Simulation summary

## amorphous InGaZnO4 quenched at 3 K/ps, Ga atom (neighbours O at 1.81, 1.82 and 1.92 Å; H at 1.66 Å; nearest metal Zn at 3.05 Å; 1.66 Å from the defect) at an O vacancy holding two H (charge 0; as two H on metals; the missing O was bonded to 2 In and 1 Ga; nearest metals Ga at 1.9 Å, In at 2.0 Å, In at 2.5 Å, Zn at 3.1 Å and Ga at 3.4 Å)
HSE06 on r2SCAN geometries results
remark: such values missed their lab check; a learned potential made the glass
C_Q (e²qQ/h) of ⁷¹Ga: -18.4 MHz
ηQ: 0.48